Computed values

* Re(0001) whose terrace holds 8.6 F atoms per nm², etch step *ReF3 + *F → ReF4(g) (the Re is an adatom, and takes F from the terrace), 1.05 nm² cell: rev-vdW-DF2//r2SCAN+rVV10 (remark: not checked against measurements; its electronic state is in doubt) kinetic barrier 0.44 eV, reverse barrier from the adsorbed products 0.56 eV
* reaction dmap* → CH3N(CH3)CH2C(CH3)O* + H* on Ni-terminated δ-Ni2Si(100) (axes b < a < c), dmap: 1-dimethylamino-2-propoxide: optB88-vdW//rev-vdW-DF2 (remark: the same calculation in rev-vdW-DF2 missed its lab check) reaction barrier measured from the adsorbed reactant 1.17 eV
* an extra Li atom in phosphosilicate glass with one P to eight Si, charge +1, Fermi level at mid-gap, mean over cells' lowest sites: PBEsol on r2SCAN geometries (remark: not checked against measurements; the glass is a bond-switching model) formation energy in the Li-rich limit (bulk Li reference) -1.93 eV, dissolution energy with respect to a free Li atom -3.61 eV
* gas-phase dissociation Ni(CO)2(NMe3) → Ni(CO)2 + NMe3: r2SCAN-D4//ωB97X-D3(BJ) (remark: not checked against measurements) BDE at 0 K 1.24 eV
* bare NiSi(010), in the setting Pnma, whose b is the shortest axis, Cl atom (bonded to Mo) of intact adsorbed MoCl5, coverage 0.89 per nm²: r2SCAN ΔSCF on r2SCAN+rVV10 geometries (remark: not checked against measurements; the thin slab distorts; the surface is metastable, as it has a lower form; partly dissociated, with a bond stretched by over 18%; at best metastable, as a reacted form is lower) Cl 2p3/2 XPS shift due to initial-state effects, relative to H-bound Cl in HCl vapor, after adding the work function of the surface without adsorbate -1.13 eV
* the gas-phase dissociation SiH2(OSiMe3)⁺ → SiH(OSiMe3) + H⁺: ωB97M-V//ωB97X-D3(BJ) (remark: not checked against measurements) ΔE_diss(0 K) 9.18 eV
* hydrogen-terminated silicon (110) with one Si-H bond per top-layer atom, etch step (*Si)(*SiH)SiCl2 + HCl(g) → (*Si)SiCl3 + *SiH2 (HCl breaking the Si-Si chain bond; once the site has reacted with 1 HCl), 1.25 nm² cell: transition-state theory on HSE06-D3(BJ)//r2SCAN+rVV10 with a CCSD(T) cluster correction (remark: r2SCAN+rVV10 missed its lab check on barriers) log10(r/s⁻¹) for barrier crossing per vacant site from the gas at 1 Torr and 25 °C -27.0, log10(r/s⁻¹) for barrier crossing per vacant site from the gas at 1 Torr and 250 °C -14.3, log10(r/s⁻¹) for barrier crossing per vacant site from the gas at 1 Torr and 600 °C -7.4, log₁₀ of the surface reaction rate constant k (s⁻¹) from the adsorbed state at 25 °C -20.4, log₁₀ of the surface reaction rate constant k (s⁻¹) from the adsorbed state at 250 °C -6.7
* O(2×2)/Ru(0001) surface with hcp-site O at 1/4 ML coverage, intact adsorbed MoOCl4, coverage 0.99 per nm²: r2SCAN on r2SCAN+rVV10 geometries (remark: at best metastable, as a reacted form is lower) work function after adsorption 6.01 eV
* Si-terminated MnP-type RhSi(011) with one Si atom replaced by I at a depth of 2.6 Å, axes b < a < c: RPBE on rescaled rev-vdW-DF2 geometries (remark: the same calculation in rev-vdW-DF2 missed its lab check on pure metals) energy to replace one silicon atom with iodine, referred to gaseous HI less half a molecule of H2 and to solid silicon 3.98 eV
* gas-phase dissociation IrCp(CO)(NH3)⁻ (in loosely held pieces) → IrCp(CO)⁻ + NH3: ωB97M-V//ωB97X-D3(BJ) (remark: not checked against measurements) ΔE_diss(0 K) 0.32 eV
* freestanding Hf0.5Zr0.5O2 membrane with (110) faces and 8 cation layers, derived from the polar oIII polymorph (Pca2_1), polar axis c, Hf and Zr in alternate planes, with 1 × (O replaced by 2 Cl) on each face per 37 Å² cell: r2SCAN+rVV10 (remark: not checked against measurements) polar displacement at the film center normalized to the bulk value (along the bulk polar direction) 88 %, in-plane cation–anion polar displacement magnitude δ∥ at the film center 0.254 Å, out-of-plane cation–anion polar displacement magnitude δ⊥ at the film center 0.000 Å
* isolated Co⁰–Au⁰ atom pair, lowest electronic state found, positive if the Au end is positive: scalar-relativistic r2SCAN electric dipole moment μ(r = 1.4 Å) 0.60 D, electric dipole moment μ(r = 1.5 Å) 0.08 D, electric dipole moment μ(r = 1.6 Å) -0.38 D, electric dipole moment μ(r = 1.8 Å) -1.29 D, electric dipole moment μ(r = 2 Å) -1.69 D, electric dipole moment μ(r = 2.2 Å) -2.06 D
* dissociation of gaseous SiF3(NiPr2) into SiF3 and NiPr2: r2SCAN-D4//ωB97X-D3(BJ) (remark: not checked against measurements) BDE at 0 K 4.16 eV
* parallel bilayer of CdI2-type PbCl2 on InSe in AbbA BcA stacking, sites lettered from the bottom, anions in capitals, strained to a common lattice: r2SCAN+rVV10 (remark: not checked against measurements) VB maximum position w.r.t. the vacuum above the slab (at 0.19 of the Γ→K segment) -6.049 eV, contribution of layer 1 from the bottom to the valence band maximum 96 %, contribution of layer 2 from the bottom to the valence band maximum 4 %, CBM at Γ vs. vacuum (top surface) -4.317 eV, fraction of the CBM state localized on layer 1 from the bottom 91 %, fraction of the CBM state localized on layer 2 from the bottom 9 %
* surface reaction Ta(CH3)4Cl* + H* → Ta(CH3)3Cl* + CH4* on the Al-terminated Al3Ta(110) surface: harmonic transition-state theory on rev-vdW-DF2 (remark: this method missed its lab check on barriers; a lower path, on which other bonds change too, may exist) 300 °C reverse rate constant per site at unit coverages, log10(k/s⁻¹) -7.4
* beta-Si3N4, silicon-site germanium, charge -2, Ge relaxed off the site, like an interstitial beside a vacancy, no free-carrier scattering, 1e20 defects/cm³: r2SCAN + T-matrix and Boltzmann transport (remark: this method missed its lab check on dopants that give free carriers; the defect's scattering is probably a little low; this method makes the pure crystal's conductivity far too high) average defect scattering rate of 2 THz phonons from the force-constant difference alone 0.73 ns⁻¹, average defect scattering rate of 3 THz phonons from the force-constant difference alone 10 ns⁻¹, average defect scattering rate of 4 THz phonons from the force-constant difference alone 13 ns⁻¹, average defect scattering rate of 6 THz phonons from the force-constant difference alone 180 ns⁻¹, average defect scattering rate of 8 THz phonons from the force-constant difference alone 160 ns⁻¹, average defect scattering rate of 12 THz phonons from the force-constant difference alone 150 ns⁻¹
* the gas-phase reaction ZnCl(StBu) → ZnCl(SH) + Me2C=CH2: r2SCAN-D4//PBE0-D3(BJ) (remark: not checked against measurements) reaction enthalpy change, ΔH_rxn (298 K) 70.9 kJ/mol
* α-quartz SiO2 (P3221), B on Si's site next to N on O's site, charge -1, spin 1/2, about C1 symmetry, nucleus: B with 3 O at 1.47 Å and 1 N at 1.53 Å, part of the defect, 1.53 Å from the atom with the most spin: hybrid DFT (HSE06) nuclear quadrupole coupling constant of ¹¹B -0.60 MHz, asymmetry parameter η 0.31, Voronoi spin population of the atom -0.004 electrons, s-projected spin magnetization within the atom's PAW sphere -0.005 electrons, integrated p spin density inside the atomic PAW sphere -0.013 electrons
* ligand-exchange reaction Ir(acac)(CO)2 + SiH2Cl2 → IrCl(CO)2 + SiH2ClOC(CH3)(CHC(CH3)(O)) in the gas phase, acac: acetylacetonate: r2SCAN-D4//ωB97X-D3(BJ) (remark: not checked against measurements) enthalpy of the singlet transition state for step 1 of 2 relative to the separated reactants at 298 K 84.7 kJ/mol
* reaction [Cu(NH3)4(H2O)2]²⁺ + NH3 ⇌ [Cu(NH3)5]²⁺ + 2 H2O in aqueous solution: ωB97M-V/SMD//B3LYP-D4 with no outer waters (remark: this method missed its lab check; the method's mean absolute error on like measurements is 8.1 log units) log K for binding at 25 °C 2.7, ΔG° of reaction at 25 °C -15.6 kJ/mol
* the gas-phase dissociative ionization e⁻ + CFBrI2 → CFBrI⁺ + I + 2 e⁻: ωB97M-V//ωB97X-D3(BJ) thermodynamic threshold (T = 0 K) 9.57 eV
* isolated Fe⁰–Co⁰ atom pair, lowest electronic state found: scalar-relativistic r2SCAN ε_HOMO(R = 0.6 Å) -4.73 eV, ε_HOMO(R = 0.7 Å) -4.31 eV, ε_HOMO(R = 0.8 Å) -3.65 eV, ε_HOMO(R = 0.9 Å) -3.53 eV, ε_HOMO(R = 1 Å) -3.68 eV, ε_HOMO(R = 1.1 Å) -3.76 eV
* free-standing (010) slab of monoclinic (P21/c) HfO2 with 6 cation layers, with 3 H2O taken up on each face per 26 Å² cell: HSE06 on r2SCAN+rVV10 geometries (remark: this method missed its lab check; some molecules are loosely bound and turn easily; sensitive to the arrangement of H; the k-mesh can miss a band edge) ionization energy from the bulk VBM averaged over both surfaces 6.46 eV
* tetragonal (P42/nmc) HfO2 with In on 6.25% of the cation sites and Nb on 6.25% of the cation sites, stress-free, one quasi-random Hf28In2Nb2O64 cell: r2SCAN+rVV10 (remark: not checked against measurements; the tetragonal cell is distorted, and is tetragonal only on average) minimum pseudocubic lattice parameter 5.058 Å, intermediate axis length of the pseudocubic unit cell 5.065 Å, maximum pseudocubic lattice parameter 5.199 Å